Computed values

Neutral v_N (site 4 of 4) in Y3Sc4InN8 [P-4m2] (vs. pure elements, 32 atoms/cell) was studied in r2SCAN+D3(BJ), where its ΔEf equals 3.3 eV.
A neutral Al-on-Zn antisite in Ca4ZnAl [P4/mmm] (24-atom cell, from the pure elements) was studied in HSE06 (remark: doubtful: it includes the strain energy of another functional's geometry), where its ΔEf equals 0.1 eV.
Within SevenNet-0 (machine-learned potential), a neutral Y interstitial in K2YBiS4 [P2/m] (32-atom cell, from the pure elements) is found to have a ΔEf of -1.2 eV.
A neutral Pt vacancy (next to 3 Ag and 9 Pt) in Pt3Ag [P-6m2] (36-atom cell, Pt-rich) was studied in PET-MAD-S 1.6 (machine-learned potential), where its ΔEf equals 1.5 eV.
Neutral v_Al (11-fold site) in γ-Cu9Al4 (52-atom cell, Al-rich growth conditions) was studied in PET-OMat-S (machine-learned potential), where its ΔEf equals 1.8 eV.
Within PBEsol, neutral v_Cs in Cs2TcBr4I2 [I4/mmm] (vs. pure elements, 36 atoms/cell) (remark: doubtful: a missing or small moment may come from starting with too little spin, or none) is found to have a ΔEf of 3.5 eV.
Neutral v_O (site 1 of 2) in Sr2AlNbO6 (strontium aluminum niobate) [I4/m] (vs. pure elements, 40 atoms/cell) was studied in optB88-vdW (remark: doubtful: it includes the strain energy of another functional's geometry), where its ΔEf equals 7.0 eV.
Neutral H_i in PdCu3 [P63/mmc] (24-atom cell, Pd-rich growth conditions) was studied in r2SCAN, where its ΔEf equals 0.2 eV.
A neutral P vacancy in PdMoP2 [P63/mmc] (32-atom cell, from the pure elements) was studied in PBEsol, where its ΔEf equals 1.9 eV.
Within optB88-vdW, a neutral P-on-Al antisite (site 1 of 4) in Al7PSb6 [I-4m2] (28-atom cell, from the pure elements) (remark: doubtful: it includes the strain energy of another functional's geometry) is found to have a ΔEf of 2.1 eV.
Within PET-MAD-S 1.6 (machine-learned potential), neutral Zn_i in MgCdZn2Se4 [P3m1] (vs. pure elements, 32 atoms/cell) is found to have a ΔEf of 2.1 eV.
Within optB86b-vdW, neutral v_Mo in WMoSe4 [R3m] (vs. pure elements, 24 atoms/cell) (remark: doubtful: it includes the strain energy of another functional's geometry) is found to have a ΔEf of 5.1 eV.